First-principles data

formula; theory; remark; energy of the surface-bond-breaking configuration relative to the lowest-energy intact configuration [eV]
supported Rh cluster of 3 atoms on α-SiO2(101) (cristobalite) with 4.9 single SiOH/nm²; r²SCAN+rVV10; "this method missed its lab check; reactions weren't searched for, so a lower one may exist"; -0.62